* α-cristobalite SiO2(101) with 2.4 OSiMe3 and 2.4 OH per nm², etch step (*O)Si(CH3)3 + HF(g) + HF(g) → (*O)SiF(CH3)2 + CH4(g) + HF(g) (HF replacing CH3, with a second HF as the proton's relay), 1.63 nm² cell: HSE06-D3(BJ)//r2SCAN+rVV10 (remark: r2SCAN+rVV10 missed its lab check on barriers; a higher saddle may lie on the way) activation barrier relative to the adsorbed state 2.03 eV, transition state energy with respect to the separated reactants 0.74 eV, energy barrier of the back reaction from the adsorbed products 2.81 eV, largest cumulative energy rise from any state to a later one on the reaction and desorption pathway 2.03 eV